Simulation summary

Task: estimate the r²SCAN result for Ni4Hf3As4 [No. 6].
Answer: electronic density of states N(E_F) with SO coupling 0.14 per eV per atom